{"compound": "Cd4Se3S", "space_group": "P-43m", "method": "PBEsol", "calculated band gap [eV]": 0.58}
{"compound": "Si5C3Ge2", "space_group": "Cm", "method": "LDA", "DOS within ~0.4 eV of EF [states/eV per atom]": 0.134}
{"compound": "GaAl3N4", "system": "2D form", "method": "HSE06", "E_vac − E_CBM [eV]": 2.13}
{"compound": "Ti4Si3Ge", "space_group": "P2/m", "system": "neutral vacant titanium site (site 1 of 2), 32-atom cell", "method": "r²SCAN", "DOS within ~0.4 eV of EF [states/eV per atom]": 0.570}